[r²SCAN+rVV10] ScCoP (Pnma): atomic volume = 13.4 Å^3/atom
[SevenNet-l3i5 (machine-learned potential)] Cs3K2AgSb2 (R-3m): atomic volume = 43.6 Å^3/atom
[r²SCAN] cesium strontium bromide (No. 148): atomic volume = 45.1 Å^3/atom
[GGA-PBEsol] Fe2PtNi intermetallic (No. 166): atomic volume = 12.3 Å^3/atom
[PET-MAD-S 1.6 (machine-learned potential)] Ta4WMo intermetallic (No. 123): atomic volume = 17.3 Å^3/atom
[r²SCAN] MnCo2Ni12 (C2/m): atomic volume = 10.7 Å^3/atom
[GGA-PBEsol] PbFCl-type dysprosium oxide chloride: atomic volume = 16.4 Å^3/atom
[GGA-PBEsol] WGe2 (P6222): atomic volume = 15.0 Å^3/atom
[r²SCAN] Ru6Al5P (ruthenium aluminum phosphide) (No. 71): atomic volume = 13.0 Å^3/atom
[optPBE-vdW] TiBr2Cl (No. 40): atomic volume = 27.8 Å^3/atom
[r²SCAN] Zr4Au2ZnHg (Cmmm): atomic volume = 19.6 Å^3/atom
[HSE] CsRb2LaF6 (C2/m): atomic volume = 24.9 Å^3/atom
[MEAM (force field)] PdNi5 intermetallic (No. 189): atomic volume = 11.7 Å^3/atom
[GGA-PBEsol] Cd4Mg3ZnO8 (cadmium magnesium zinc oxide) (No. 1): atomic volume = 13.8 Å^3/atom
[MACE-MPA-0 (machine-learned potential)] Mo2AsP (No. 26): atomic volume = 15.3 Å^3/atom
[rigid-ion Morse (force field)] Ruddlesden-Popper distrontium stannate (No. 139): atomic volume = 15.0 Å^3/atom
[r²SCAN] Pt6Ba2SiAs (No. 166): atomic volume = 21.3 Å^3/atom
[GGA-PBEsol] Co3Ag intermetallic (No. 187): atomic volume = 12.1 Å^3/atom
[GGA-PBEsol] CrIr intermetallic (No. 187): atomic volume = 12.7 Å^3/atom
[GGA-PBEsol] Na4RbCsAsP (No. 5): atomic volume = 31.1 Å^3/atom
[r²SCAN] HfPtZn intermetallic (No. 63): atomic volume = 17.0 Å^3/atom
[GGA-PBEsol] RuIr2Co2 intermetallic (No. 166): atomic volume = 12.6 Å^3/atom
[HSE] La3YNi4O10 (lanthanum yttrium nickel oxide) (No. 6): atomic volume = 12.7 Å^3/atom
[PET-MAD-S 1.6 (machine-learned potential)] K2TaBr4I2 (I4/mmm): atomic volume = 34.9 Å^3/atom